First-principles data

Task: estimate the rev-vdW-DF2 on r2SCAN+rVV10 geometries result for the reaction Si-N + H2 → Si-H + H-N of one molecule with one Si-N bond in amorphous Si46N32C26H28 (SiCN:H, [H] = 21 at.%) (for one representative 1.79 Å Si–N bond, attacked Si coordinated by 4 N, leaving N by 3 Si, at 115° and 124° to the breaking bond) (remark: barely checked against measurements; the glass is a bond-switching model; this glass's gap and easiest reactions may be those of defects; probably about 0.2 eV too low, to judge by coupled cluster on molecules).
Answer: ΔE‡ (relative to the separated gas molecule and glass) 2.39 eV and activation energy relative to the molecule's lowest-energy state next to the bond 1.91 eV

Task: estimate the harmonic transition-state theory on r2SCAN+rVV10//rev-vdW-DF2 result for the reaction C2H2* → 2 CH* on Al/Cu-terminated η2-CuAl(001) (axes b < c < a) (remark: the same calculation in rev-vdW-DF2 missed its lab check on barriers).
Answer: log10 of the forward rate coefficient in s⁻¹ at 200 °C -7.0, log10 of the forward rate coefficient in s⁻¹ at 300 °C -3.5, log10 of the forward rate coefficient in s⁻¹ at 400 °C -1.1, lg(k_rev/s⁻¹) at 300 °C, site-normalised, unit coverages -3.3 and log10 of the fraction of gas-phase collisions with the surface that lead to reaction at 300 °C -2.4

Task: estimate the DFT (PBEsol) result for the band of the Ti-Cl stretch of Cl bonded to Ti (mixed with the antisymmetric Hf-O stretch of O bonded to three Hf and Ti; antisymmetric Hf-O stretch of OH bonded to two Hf; one mode per cell) at the reacting site after the step O-H* + TiCl4 → O-TiCl3* + HCl on HfO2(-111) (monoclinic, hydroxylated, terminal OH 2.3/nm², bridging OH 2.3/nm²) (cell area 1.3 nm²) (remark: the product may have lower forms).
Answer: mean internuclear distance r of the bonds taking part in the stretch 2.231 Å

Task: estimate the DFT-LDA result for Ruddlesden-Popper Ba5Zr4O13 (stress-free, space group C2/c, the ideal Ruddlesden-Popper cell's axes a ≤ b) (remark: the same calculation in r2SCAN+rVV10 missed its lab check; its symmetry isn't settled).
Answer: soft-mode wavenumber along a 102 cm-1, soft-mode frequency ω_s in the b direction 102 cm-1, soft-mode frequency along the c axis 127 cm-1, relative weight of the soft mode in the phonon part of the permittivity (E ∥ a) 0.20, soft-mode share of the b-axis lattice permittivity 0.20 and fraction of the c-axis ionic permittivity due to the soft mode 0.29

Task: estimate the r2SCAN on PBEsol geometries result for a random distribution of As on the Cu sublattice of copper (Fm-3m, No. 225) (2.9 for every 100 atomic sites of the perfect crystal).
Answer: approx. Cu share of PDOS(E_F) 97 % and approx. As share of PDOS(E_F) 3 %

Q: What does LAK on r2SCAN geometries give for Pmc2₁ MgZnO2 with an Si-for-Mg substitution level of 3.12% (6.6×10²⁰ cm⁻³) (ordered alloy, periodically repeated neutral dopants, lattice constants fixed at the undoped r2SCAN values, no SOC) (remark: the same calculation in HSE06 missed its lab check)?
A: The optical effective mass along a of the undoped host in the rigid-band approximation at the same electron concentration is 0.496 m0, the optical effective mass along b of the undoped host in the rigid-band approximation at the same electron concentration is 0.514 m0 and the free-carrier optical mass for light polarised along c (rigid-band host, equal electron concentration) is 0.505 m0.

Q: What does transition-state theory on HSE06//r2SCAN+rVV10 with r2SCAN+rVV10's prefactor give for the F adatom on single-layer 1T-HfSe2 (remark: the same calculation in r2SCAN+rVV10 missed its lab check on barriers; the program warned about an electronic state; may depend on the cell and k-mesh)?
A: The hop frequency per pathway in the easiest direction at 25 °C is 0.0071 s⁻¹, the hop frequency per pathway in the easiest direction at 100 °C is 6.7 s⁻¹, the hop frequency per pathway in the easiest direction at 250 °C is 16000 s⁻¹ and the hop frequency per pathway in the easiest direction at 400 °C is 1.3e+06 s⁻¹.

Task: estimate the transition-state theory on HSE06-D3(BJ)//r2SCAN+rVV10 result for the ligand transfer O* + CF4 → O-CF3* + F*, which hands F to a top Si atom (originally bonded to 4 O) on amorphous SiO2 with 1.4 free OH groups per square nanometre (1.45 nm² surface cell) (remark: not checked against measurements; a lower path may exist; one patch of a glass that a learned potential made; the site is in a strained three-membered ring; the surface is metastable, as it has a lower form).
Answer: lg(r/s⁻¹) per free surface site at 150 °C, starting from the gas at a pressure of 1 Torr -37.0, lg(r/s⁻¹) per free surface site at 250 °C, starting from the gas at a pressure of 1 Torr -29.6, lg(r/s⁻¹) per free surface site at 350 °C, starting from the gas at a pressure of 1 Torr -24.6, base-10 logarithm of the forward rate constant in s⁻¹ at 150 °C, with the adsorbed state as the initial state -28.5, base-10 logarithm of the forward rate constant in s⁻¹ at 250 °C, with the adsorbed state as the initial state -20.8 and base-10 logarithm of the forward rate constant in s⁻¹ at 350 °C, with the adsorbed state as the initial state -15.6

Q: What does RPBE//rev-vdW-DF2 give for MoCp(CO)2(NO) adsorbed on Mo(321) precovered with 6.6 CO per nm² (surface cell area 1.67 nm²) (remark: the same calculation in rev-vdW-DF2 missed its lab check on clean surfaces)?
A: The energy of adsorption (negative = exothermic) is -1.50 eV.

Task: estimate the r2SCAN with semicore states result for a Zn atom (bonded to 4 O at 1.87 to 2.45 Å) in a-GaZnO (Ga:Zn = 1:2) (defect-free, melt-quenched sample 5) (remark: such values missed their lab check; a learned potential made the glass).
Answer: nuclear quadrupole coupling constant C_Q of ⁶⁷Zn 49.8 MHz

Task: estimate the r2SCAN+rVV10 result for an F atom (bonded to Ti, and to Ru of the surface; F-Ti 1.91 Å, F-surface Ru 2.13 Å) of intact adsorbed TiF4 on bare Ru(0001) (coverage 0.99 per nm²).
Answer: Δz above the uppermost heavy atom of the adsorbate-free surface 2.1 Å

Task: estimate the transition-state theory on r2SCAN+rVV10 result for the reaction Al-O + H2O → Al-OH + H-O of one molecule with one Al-O bond in LaAlO3 glass (one representative site: d(Al–O) = 1.78 Å, attacked Al neighbors 4 O, leaving O neighbors 2 Al + 1 La, ∠Al–O–X = 114°, 122° from this bond) (remark: not checked against measurements; a learned potential made the glass; other bonds change too; the search is unsure in glasses with a metal; no tunnelling or back reaction).
Answer: reaction rate per bond at 400 °C in equilibrium with a gas reservoir at 1 bar (log10 of the value in s⁻¹) -3.9 and reaction rate per bond at 900 °C in equilibrium with a gas reservoir at 1 bar (log10 of the value in s⁻¹) -0.2

Q: What does PBEsol on r2SCAN geometries give for vacancy-mediated Si diffusion in vanadium mononitride (P-6m2, No. 187) (at a N lattice site with a paired N vacancy, rich limits bounded by the pure elements or by spontaneously forming vacancies, no competing compounds included) (remark: the same calculation in r2SCAN missed its lab check; a structure wasn't relaxed in its final electronic state; an upper bound; diffusion in real samples may be far faster)?
A: The activation energy of diffusion with equilibrium vacancies, V-rich is 4.27 eV and the activation energy of diffusion with equilibrium vacancies, N-rich is 7.03 eV.

Task: estimate the r2SCAN meta-GGA result for a Fe_{B} center in cubic boron monoarsenide (total spin moment of 5 μB in the 0 charge state and 4 μB in the -1 charge state) (remark: the spin is unsure; such values missed their lab check).
Answer: relaxation energy in charge state 0, from the equilibrium geometry of charge state -1 0.05 eV, S (q = 0, from the q = -1 geometry) 1.6, accepting-mode phonon energy ħΩ for charge state 0, along the 0/-1 configuration coordinate 32 meV, relaxation energy in charge state -1, from the equilibrium geometry of charge state 0 0.05 eV, S (q = -1, from the q = 0 geometry) 1.6 and accepting-mode phonon energy ħΩ for charge state -1, along the 0/-1 configuration coordinate 33 meV

Task: estimate the r2SCAN+rVV10 result for initially bare α-Al2O3(1-102), after replacing 4.1 O per nm² by S (1.22 nm² surface cell).
Answer: E_VBM − E_vac for the upper half of the slab -6.85 eV and lowest unoccupied state in the upper half of the slab, referenced to the vacuum level -2.80 eV

Task: estimate the r2SCAN meta-GGA result for wurtzite Al0.75Sc0.25N with 4.17% of the anions replaced by As (zero pressure, single Al36Sc12N46As2 SQS realization, lowest switching path found with all atoms free to move independently, 48 f.u.) (remark: not checked against measurements).
Answer: polarization reversal barrier 76.1 meV per formula unit

Q: What does r2SCAN+rVV10 give for the reaction N2H4 → NHNH2* + H* (dissociative adsorption) on bare InAs film surface, (110) orientation (1.57 nm² surface cell) (remark: this method missed its lab check on barriers)?
A: The surface reaction barrier from the adsorbed reactant, E_act is 1.95 eV, the E_TS relative to separated reactants is 0.69 eV and the E_a,rev is 0.21 eV.

Q: What does transition-state theory on rev-vdW-DF2 give for Mn (isolated adatom) on TaN (cubic phase, bare (100) surface, distorted) (remark: the same calculation in r2SCAN+rVV10 missed its lab check on barriers; a soft, vacancy-free slab, unlike the real crystal)?
A: The hop frequency per pathway in the easiest direction at 25 °C is 450000 s⁻¹, the hop frequency per pathway in the easiest direction at 100 °C is 9.9e+06 s⁻¹, the hop frequency per pathway in the easiest direction at 250 °C is 3.4e+08 s⁻¹ and the hop frequency per pathway in the easiest direction at 400 °C is 2.4e+09 s⁻¹.

Q: What does harmonic transition-state theory on r2SCAN+rVV10//rev-vdW-DF2 give for the reaction Si2H6* → 2 SiH3* on Si-terminated NiSi2(111) precovered with 15.6 Si per nm² (surface cell area 1.15 nm²) (remark: the same calculation in rev-vdW-DF2 missed its lab check on clean surfaces' barriers)?
A: The log10 of the forward rate coefficient in s⁻¹ at 200 °C is -0.1, the log10 of the forward rate coefficient in s⁻¹ at 300 °C is 1.9, the log10 of the forward rate coefficient in s⁻¹ at 400 °C is 3.3 and the log10 of the fraction of gas-phase collisions with the surface that lead to reaction at 300 °C is -10.6.

Q: What does DFT (PBEsol) give for interfacial Mg at coincident Ru(0001)/TaN(0001) (WC type, N-terminated) (one solute atom per 1.01 nm², with TaN strained 2.2% and 2.2% to fit a 16:13 surface-cell match at 13.9° rotation) (remark: the same calculation in r2SCAN missed its lab check; an idealized interface, with no sites tried inside the TaN; the fracture surfaces are metastable)?
A: The change in Griffith work of interfacial separation per solute atom (Rice-Wang, negative if embrittling), solute on the ruthenium fracture surface is 0.46 eV.

Task: estimate the rev-vdW-DF2 result for the band of the N-C stretch of CH2 bonded to C and N (mixed with the C-C stretch of CH3 bonded to C; rock of CH3 bonded to C; the lower in wavenumber of 2 such; one mode per cell) at the reacting site after the step N-H* + Hf(NEtMe)4 → N-Hf(NEtMe)3* + HNEtMe on β-Si3N4(0001) (NH2: 6.0 nm⁻², NH: 6.0 nm⁻²) (cell area 1.5 nm²) (remark: the product may have lower forms).
Answer: mean internuclear distance r of the bonds taking part in the stretch 1.457 Å

Q: What does r2SCAN meta-GGA give for a Ga atom (bonded to 4 O; 3.71 Å from the defect) at interstitial H (charge -1; as a hydroxyl; nearest metals Ga at 2.4 Å, Ga at 2.6 Å, Ga at 2.9 Å, Zn at 3.0 Å and Ga at 3.1 Å) in amorphous Ga-Zn oxide (Ga:Zn = 2:1) (remark: not checked against measurements; a learned potential made the glass; metals trap two of the electrons; without the cell's charged background, about 0.2 eV higher per unit of positive charge; with the core hole its sign may differ)?
A: The Ga 1s binding energy shift without final-state effects, relative to the Ga average in the defect-free film is -0.37 eV and the Ga 1s binding energy shift without final-state effects, relative to the same atom in the absence of the defect is 0.06 eV.

Q: What does RPBE//rev-vdW-DF2 give for CH2CCHC(ads) → CH2CCC(ads) + H(ads) on CoSi2(110) with mixed Co/Si termination?
A: The transition-state energy relative to the adsorbed reactant is 1.11 eV.

Q: What does HSE06 ΔSCF on r2SCAN geometries give for Si on Ga's site next to Zn on Ga's site in β-Ga2O3 (C2/m) (charge 0, on the Ga site with 4 O at 1.84 to 1.87 Å, atom: Si with 4 O at 1.62 to 1.67 Å, part of the defect) (remark: such values missed their lab check; the frozen core may make Si's shifts 10 to 20% too large)?
A: The Si 2p core-level binding energy shift relative to substitutional Si on the Ga site in charge state +1 is -0.53 eV.

Task: estimate the r2SCAN on HSE06 geometries result for a Re_{Al} center in 2H-aluminium nitride (charge -1, spin 5/2, about C3v symmetry, nucleus: N with 3 Al at 1.85 Å and 1 Re at 2.09 Å, 2.09 Å from the atom with the most spin) (remark: in a test radical the isotropic part was over 25% off the all-electron value).
Answer: ¹⁴N isotropic hyperfine coupling constant 1.23 MHz and dipolar hyperfine coupling T of ¹⁴N (A∥ = A_iso + 2T) -0.63 MHz

Q: What does LAK on r2SCAN geometries give for an In atom (bonded to 5 O; to 6 O without the defect; 3.42 Å from the defect) at an O vacancy (charge 0; the missing O was bonded to 1 In and 2 Ga; nearest metals In at 1.4 Å, Ga at 1.5 Å, Ga at 2.5 Å, In at 3.4 Å and Ga at 3.6 Å) in a-InGaO (In:Ga = 1:5) (remark: such values missed their lab check, which had only other elements; a learned potential made the glass)?
A: The ¹¹⁵In C_Q is 183 MHz.

Q: What does r2SCAN on HSE06 geometries give for Mn_{Ga}–Sc_{Ga} in wurtzite gallium(III) nitride (charge +1, spin 3/2, about Cs symmetry, nucleus: Ga with 4 N at 1.93 to 1.97 Å, 3.19 Å from the atom with the most spin, mean of 2 alike) (remark: the isotropic part lacks core polarization; in a test radical the isotropic part was over 25% off the all-electron value)?
A: The A_iso(⁶⁹Ga) is 32.4 MHz and the ⁶⁹Ga anisotropic hyperfine parameter b (A∥ = a + 2b) is 2.15 MHz.

Task: estimate the HISS result for F_O in amorphous In-Ga-Zn-O (In:Ga:Zn = 4:1:1) (on a fourfold-coordinated O site with In neighbors at 2.05, 2.18, 2.26 and 2.46 Å in the defect-free host) (remark: a learned potential made the glass; not checked against measurements; one site in one model).
Answer: Fermi level, counted upwards from the conduction band minimum, at which the ion takes two electrons and parts into a neutral O vacancy and a distant ion (charge +1) 0.76 eV

Q: What does DFT (PBEsol) give for rutile TiO2 with 1 In for Ti and 1 V for Ti in 16 formula units (lowest arrangement found, stress-free, space group Cm, the ideal rutile cell's axes a ≤ b) (remark: the same calculation in r2SCAN+rVV10 missed its lab check; the cell is polar, so this may be a frozen ferroelectric's response; undoped rutile TiO2 comes out much too soft)?
A: The soft-mode wavenumber along a is 71 cm-1, the soft-mode frequency ω_s in the b direction is 71 cm-1, the soft-mode frequency along the c axis is 92 cm-1, the relative weight of the soft mode in the phonon part of the permittivity (E ∥ a) is 0.14, the soft-mode share of the b-axis lattice permittivity is 0.14 and the fraction of the c-axis ionic permittivity due to the soft mode is 0.31.

Q: What does HSE06 hybrid DFT give for Y on Al's site in GaAl3P4 (P-43m) (an ordered alloy)?
A: The stable dopant charge state q (the only one) is 0.00 e.

Task: estimate the DFT (PBEsol) result for diffusion of Re along the Σ11 (113)[1-10] symmetric tilt GB in fcc Rh (remark: the same calculation in r2SCAN missed its lab check).
Answer: E_m of the substitutional Re–Rh vacancy pair along [1-10] 1.34 eV and E_m of the substitutional Re–Rh vacancy pair along [33-2] 2.47 eV

Task: estimate the r2SCAN+rVV10 result for the etch step (*Ge)2(*GeF)GeF + NH3(g) → (*Ge)2(*GeF)Ge(NH2) + HF(g) (NH3 replacing F) on (2×1)-reconstructed Ge(100) surface with each dimer atom capped by a single F (1.28 nm² surface cell).
Answer: d(Ge–N) of the new bond in the product 1.82 Å